DFT results

At the WC level, La₆C₂SnSb in Fm3̄m shows a compression modulus of 69 GPa.
At the SevenNet-l3i5 (machine-learned potential) level, YTiAu₆ in Pmm2 shows a compression modulus of 112 GPa.
According to PBEsol+DMFT, TaMnAl₂ in P4/mmm has a max. long-lived d moment (PM state) of 2.156 μ_B and a maximum short-time (τ = 0) d-shell moment of 2.678 μ_B.
According to HSE06, FrKMnF₅ in Pmmm has a first-shell Fr bond distance (max.) of 3.352 Å.